DFT results

DFT (r2SCAN) run on HgGaAsS (R3m) finished: formation energy = -0.38 eV per atom
r2SCAN+rVV10 run on CuInGeS4 (I-4, tetragonal) finished: net magnetic moment = 0.00 μB per atom